Calculated properties

Task: estimate the DFT (PBEsol) result for Lu substituting for Pt in half-Heusler TiPtGe (F-43m) (12.5% Lu) (remark: doubtful: the cells may differ in a second way, such as a distortion that only some of them made, so their differences needn't come from the stated change).
Answer: theoretical energy gap between occupied and unoccupied states 0.000 eV

Task: estimate the r2SCAN meta-GGA result for neutral Sb on the In site (site 6 of 8) in ordered InP0.625Sb0.375 (Pm, no. 6) (32 atoms/cell).
Answer: theoretical energy gap between occupied and unoccupied states 0.074 eV

Task: estimate the DFT (PBEsol) result for Te replacing Br in KIBr2 (R-3m, no. 166) (1/14 substitution) (remark: doubtful: the run may have ended in a false, metastable or unconverged electronic or spin state).
Answer: theoretical energy gap between occupied and unoccupied states 0.000 eV

Q: What does HSE06 hybrid DFT give for As substituting for O (site 1 of 4) in CaGe2O5 (Pbam) (1 in 20)?
A: The theoretical energy gap between occupied and unoccupied states is 1.017 eV, the net spin magnetisation per cell is 1 μB and the maximum atom-resolved spin moment is 0.420 μB.

Task: estimate the DFT (PBEsol) result for MgHfPt2Sb2 (Fdd2, no. 43).
Answer: theoretical energy gap between occupied and unoccupied states 0.023 eV

Q: What does RS-DDH give for a neutral P-on-Pd antisite in Rb2PdP2 (Cmcm) (30-atom cell)?
A: The theoretical energy gap between occupied and unoccupied states is 0.797 eV, the net spin magnetisation per cell is 1 μB and the maximum atom-resolved spin moment is 0.202 μB.

Q: What does HISS give for a neutral vacant O site (site 2 of 3) in Ba2LaRuO6 (P-1, no. 2) (30 atoms/cell) (remark: not the ground state)?
A: The theoretical energy gap between occupied and unoccupied states is 1.286 eV, the net spin magnetisation per cell is 7 μB and the maximum atom-resolved spin moment is 1.997 μB.

Task: estimate the HSE06 hybrid DFT result for Mg substituting for In (site 5 of 7) in In7P6Sb (Cm) (1 in 21).
Answer: theoretical energy gap between occupied and unoccupied states 0.000 eV

Task: estimate the r2SCAN meta-GGA result for Lu replacing Pb in alpha-plumbic oxide (Pbcn, no. 60) (1/16 substitution).
Answer: theoretical energy gap between occupied and unoccupied states 0.000 eV

Task: estimate the OFR2 result for neutral Se on the Mo site (site 2 of 3) in ordered MoS1.5Se0.5 (P-6m2, no. 187) (36 atoms/cell).
Answer: theoretical energy gap between occupied and unoccupied states 0.000 eV

Q: What does DFT (PBEsol) give for Cr substituting for V in Li3VOF5 (P1) (1 in 4)?
A: The theoretical energy gap between occupied and unoccupied states is 0.061 eV.

Q: What does HSE06 hybrid DFT give for a neutral vacant Ge site (next to 1 Si and 3 Sn) in Si3Ge2Sn (Pm, no. 6) (24 atoms/cell)?
A: The theoretical energy gap between occupied and unoccupied states is 0.000 eV.

Task: estimate the mTASK result for Au replacing W in 2H-tungsten(IV) telluride (1/8 substitution) (remark: doubtful: the moment doesn't fit the electron count, so bands are partly filled on this k-mesh).
Answer: theoretical energy gap between occupied and unoccupied states 0.000 eV

Task: estimate the GFN1-xTB (tight binding) result for a neutral vacant Ge site (site 6 of 9) in ordered Ge0.5625Si0.4375 (R3m, no. 160) (48 atoms/cell).
Answer: theoretical energy gap between occupied and unoccupied states 0.000 eV

Q: What does GAM give for the neutral As self-interstitial in Ga6NP2As3 (C2, no. 5) (36 atoms/cell)?
A: The theoretical energy gap between occupied and unoccupied states is 0.000 eV.

Q: What does r2SCAN meta-GGA give for a neutral vacant Al site (next to 4 P) in In5Al2N2P5 (Imm2, no. 44) (28 atoms/cell) (remark: doubtful: the moment doesn't fit the electron count, so bands are partly filled on this k-mesh)?
A: The theoretical energy gap between occupied and unoccupied states is 0.000 eV.

Q: What does DD-r2SCANH give for a neutral vacant Mg site in RbNaMg2Bi2 (P4mm, no. 99) (24 atoms/cell) (remark: doubtful: the moment doesn't fit the electron count, so bands are partly filled on this k-mesh)?
A: The theoretical energy gap between occupied and unoccupied states is 0.000 eV, the net spin magnetisation per cell is 1 μB and the maximum atom-resolved spin moment is 0.220 μB.

Q: What does r2SCAN meta-GGA give for O replacing F in RbScHgF6 (P312, no. 149) (with 5.56% oxygen)?
A: The theoretical energy gap between occupied and unoccupied states is 1.641 eV.

Q: What does AM05 give for Pd replacing Au in LiAuP2 (Cc, no. 9) (1/10 substitution)?
A: The theoretical energy gap between occupied and unoccupied states is 0.000 eV.

Q: What does optB86b-vdW give for Ge replacing In in Ti3InN (Pm-3m, no. 221) (with 25% germanium)?
A: The theoretical energy gap between occupied and unoccupied states is 0.000 eV.

Q: What does HSE06 hybrid DFT give for Sn substituting for Sb (site 5 of 5) in Ga7As2Sb5 (Cm) (1 in 15)?
A: The theoretical energy gap between occupied and unoccupied states is 0.000 eV.

Task: estimate the HSE06 hybrid DFT result for Ni substituting for Ru in SrRu2O6 (P-31m) (1 in 6).
Answer: theoretical energy gap between occupied and unoccupied states 0.000 eV

Task: estimate the DFT-LDA result for ordered Cd0.25Hg0.75Te (R3m, no. 160).
Answer: theoretical energy gap between occupied and unoccupied states 0.000 eV

Q: What does MS-PBEl give for Hg3SSe2 (Cm, no. 8)?
A: The theoretical energy gap between occupied and unoccupied states is 0.000 eV.

Q: What does DD-r2SCANH give for a neutral vacant Ba site (next to 3 O and 3 S) in Ba3OS2 (P-3m1, no. 164) (24 atoms/cell)?
A: The theoretical energy gap between occupied and unoccupied states is 0.000 eV, the net spin magnetisation per cell is 2 μB and the maximum atom-resolved spin moment is 0.221 μB.

Task: estimate the r2SCAN+SOC result for Ga replacing Si (site 1 of 9) in ordered Sn0.0625Ge0.375Si0.5625 (Pm, no. 6) (1/18 substitution).
Answer: theoretical energy gap between occupied and unoccupied states 0.000 eV

Task: estimate the TASK result for Pd replacing Si in B20 ruthenium monosilicide (1/16 substitution).
Answer: theoretical energy gap between occupied and unoccupied states 0.000 eV

Q: What does HSE06 hybrid DFT give for Ni replacing Ag in AgNCO (P2_1/m, no. 11) (1/8 substitution)?
A: The theoretical energy gap between occupied and unoccupied states is 3.099 eV, the net spin magnetisation per cell is 1 μB and the maximum atom-resolved spin moment is 0.939 μB.

Q: What does HSE06 hybrid DFT give for Bi replacing Ge in Ag2In2GeSe6 (Cc, no. 9) (1/4 substitution)?
A: The theoretical energy gap between occupied and unoccupied states is 0.000 eV.

Task: estimate the HSE06 hybrid DFT result for Al substituting for Sn in Pb5SnS5Te (P3m1) (1 in 4).
Answer: theoretical energy gap between occupied and unoccupied states 0.000 eV

Task: estimate the DFT (PBEsol) result for neutral Mg on the Na site in KNaMg2Bi2 (P4mm, no. 99) (24 atoms/cell).
Answer: theoretical energy gap between occupied and unoccupied states 0.000 eV

Q: What does HSE06+D3(BJ) give for Cl substituting for Se (site 1 of 7) in ZrSn3SSe7 (P1) (1 in 14)?
A: The theoretical energy gap between occupied and unoccupied states is 0.000 eV.